Calculated properties

BBr2 adsorbed on Mo(321) / r²SCAN+rVV10//rev-vdW-DF2 (remark: the same calculation in rev-vdW-DF2 missed its lab check; some starts fell apart, so it may be short-lived) / formation energy referenced to gas-phase HBr, BH3 and H2: -3.75 eV
beta-Si3N4 (P63/m), Ge on Si's site next to a vacancy of N, charge -2, spin 1/2, on the N site with 3 Si at a mean 1.74 Å, about Cs symmetry, nucleus: N with 3 Si at 1.73 to 1.74 Å, 3.52 Å from the atom with the most spin, mean of 2 alike / PBEsol on HSE06 geometries / isotropic hyperfine parameter A_iso of ¹⁴N: 1.31 MHz / b(¹⁴N) in A∥ = a + 2b: 0.38 MHz / CQ(¹⁴N): -2.10 MHz / spin-up minus spin-down electron count in the atom's Voronoi cell: 0.011 electrons
amorphous HfO2 film surface with an areal OH density of 6.7/nm², reaction [C5H9O2]* + HfCp(NMe2)3 → NMe2* + [C5H9O2]Hf(C5H5)(NMe2)2* (HfCp(NMe2)3 = (cyclopentadienyl)tris(dimethylamido)hafnium) at a full inhibitor layer of pivalic acid (bound by tBuCOOH + OH* → C5H9O2* + H2O; 3.3 per nm²), less one molecule per cell,, 1.19 nm² cell, gas at 10 Pa / transition-state theory on ωB97M-V//r²SCAN+rVV10 (remark: not checked against measurements; a product has no bond to the surface, and might desorb; an unconfirmed saddle; one patch of a glass that a learned potential made; with estimated vibrations) / log10 of the net turnover frequency in s⁻¹ at 150 °C, neglecting competing reactions: -14.3 / log10 of the net turnover frequency in s⁻¹ at 250 °C, neglecting competing reactions: -12.7 / log10 of the net turnover frequency in s⁻¹ at 350 °C, neglecting competing reactions: -11.8
bare TiN(100), surface Ti atom (bonded to H and 5 N; 0.1 Å above the adsorbate-free surface's top heavy atom) beside adsorbed atomic H, coverage 0.86 per nm² / RPBE ΔSCF on r²SCAN+rVV10 geometries (remark: its lab check passed, but had no case like this; its calibration, in a metal, may not carry over) / Ti 2p3/2 core-level binding energy (CLBE, Fermi-level reference, aligned to one measured peak): 454.94 eV
(101) face of alpha-cristobalite SiO2 carrying 4.9 hydroxyls per square nanometre as single silanols, O atom (in BCl3HHfO2; bonded to H, B and Hf) of the adsorbed product of the step B-O-H* + HfCl4 → B-O-HfCl3* + HCl (earlier: BCl3 binds at O-H and loses Cl as HCl, then H2O replaces the grafted group's Cl with OH, releasing HCl (twice)), coverage 0.61 per nm² / r²SCAN ΔSCF on r²SCAN+rVV10 geometries (remark: not checked against measurements; the product may have lower forms) / O 1s chemical shift referenced to the oxygen atom bonded to 2 H in the free H2O molecule: -0.42 eV / O 1s XPS shift due to initial-state effects, relative to O with 2 bonded H neighbors in H2O vapor: 1.71 eV / final-state effect on the O 1s core-electron binding energy shift from O bonded to 2 H in gaseous H2O: -2.13 eV
W (Im-3m, cubic), jump of one solute Mn atom into a neighboring W vacancy, 2.74 Å jump with fractional vector 0.5, 0.5, 0.5 / RPBE + a wind-force scattering model (remark: the same calculation in r2SCAN missed its lab check; its sign is often wrong in transition metals) / K (= Z*w·ρ, j ∥ jump direction, negative along the electron flow): -120 micro-ohm cm
amorphous InGaZnO4 with a low mass density of 4.75 g cm⁻³, O atom (bonded to 1 In and 2 Ga; 2.50 Å from the defect) at an O vacancy holding one H (charge -1; as H on metal; the missing O was bonded to 1 In, 2 Ga and 1 Zn; nearest metals Ga at 1.9 Å, Ga at 2.2 Å, In at 2.3 Å, Ga at 2.9 Å and Zn at 3.0 Å) / r2SCAN (remark: not checked against measurements; a learned potential made the glass; metals trap two of the electrons, and in HSE06 such forms are almost never as stable as charge +1; without the cell's charged background, about 0.2 eV higher per unit of positive charge; with the core hole its sign may differ) / initial-state contribution to the O 1s binding energy shift from the average over O atoms in the defect-free film: 0.27 eV / initial-state O 1s core-level shift (CLS) from the same atom's binding energy in the pristine structure: 0.39 eV
Ta at the Σ5 (210)[001] symmetric tilt grain boundary in fcc Cu, substituting for Cu, 1.17 solute atoms per nm² / PBEsol + Landauer transport (remark: the same calculation in r2SCAN missed its lab check on pure metals' clean boundaries; may not be converged) / additional specific resistance due to the solute: 0.259 fΩ m² / resistance–area product (RA): 0.398 fΩ m² / mean electron reflectance: 31.6 % / Landauer G/A: 0.7934 ×10¹⁵ S/m²
OH⁻-induced splitting of SiH2(OH)-Ge(SiH3)3 (SiGe model cluster) at its Si–Ge bond under aqueous conditions, 3 further explicit waters, etchant at 1 mol/L, direct path with no adduct / PBE0-D3(BJ)/SMD//B3LYP-D4 (remark: this method missed its lab check; the change with temperature is unreliable; ωB97M-V's barriers for Ge and SiGe are far above those from measured etch rates) / log10 of the per-bond transition state theory rate in s⁻¹ at 80 °C in 1 M etchant: 3.2
orthorhombic antipolar HfO2 (space group No. 61, Pbca) containing lutetium on 12.5% of its cation sites and charge-balancing oxygen vacancies on 3.12% of its O sites, stress-free, one quasi-random Hf28Lu4O62 cell / LDA (remark: not checked against measurements) / energy relative to the polar orthorhombic Pca2_1 phase: -3.7 meV per formula unit
amorphous Si44N62H26 (a model of SiN:H at 20 at.% H concentration), one He atom / r²SCAN on r²SCAN+rVV10 geometries (remark: not checked against measurements; the glass is a bond-switching model) / solution energy E_sol at the lowest-energy site (gas-phase reference, negative = bound, median over 5 simulation cells): 0.07 eV
GaN in the flat-layer P6_3/mmc-type hexagonal structure (planarity imposed), 33.3% of cation sites occupied by Sc, stress-free, one quasi-random Ga32Sc16N48 cell / r²SCAN+rVV10 (remark: the same calculation in HSE06 missed its lab check) / calculated VBM–CBM gap (counting any defect levels): 2.1 eV
amorphous In-Ga oxide (In:Ga = 1:5), Ga atom (neighbours O at 1.88, 1.89, 1.93 and 1.94 Å; H at 1.96 Å; nearest metal Ga at 2.93 Å; 1.96 Å from the defect) at an O vacancy holding two H (charge +1; as H2; the missing O was bonded to 3 Ga; nearest metals Ga at 2.2 Å, Ga at 2.2 Å, Ga at 2.5 Å, In at 3.5 Å and Ga at 3.7 Å) / r2SCAN (remark: not checked against measurements; a learned potential made the glass; it may ionize in a larger cell; this method's Ga and In couplings were 30 to 70% too small in two measured radicals; the isotropic part lacks core polarization; this form is never the stable one in HSE06) / ⁶⁹Ga Fermi-contact hyperfine constant: 923 MHz / ⁶⁹Ga principal hyperfine coupling (smallest in magnitude): 887 MHz / principal ⁶⁹Ga hyperfine coupling constant of intermediate magnitude: 890 MHz / largest-magnitude principal value of the ⁶⁹Ga hyperfine tensor: 993 MHz
LaSi2 (I4_1/amd, tetragonal), La on Si's site paired with interstitial Si, lowest such form found / RPBE + dilute-defect thermodynamics with r²SCAN vibrations (remark: not checked against measurements) / log₁₀ of the thermal-equilibrium defect concentration per lattice site at 400 °C at exact stoichiometry: -44.6 / log₁₀ of the thermal-equilibrium defect concentration per lattice site at 400 °C for an 0.2 at.% La excess: -38.0 / log₁₀ of the thermal-equilibrium defect concentration per lattice site at 400 °C for an 0.2 at.% Si excess: -47.8
AlH(CH3)I adspecies on the Al termination of Al3Ti(110) / r²SCAN+rVV10//rev-vdW-DF2 (remark: the same calculation in rev-vdW-DF2 missed its lab check on binding energies) / Gibbs adsorption energy within the harmonic approximation at 200 °C and 10 Pa: -0.75 eV / Gibbs adsorption energy within the harmonic approximation at 300 °C and 10 Pa: -0.48 eV / Gibbs adsorption energy within the harmonic approximation at 400 °C and 10 Pa: -0.21 eV
S on Mo's site in free-standing monolayer 2H-MoS2 / HSE06 (remark: not checked against measurements) / formation energy when neutral (from α-S and bcc Mo): 7.17 eV / neutral-state formation energy at the Mo-rich chemical potential limit: 8.63 eV / neutral-state formation energy at the S-rich chemical potential limit: 4.24 eV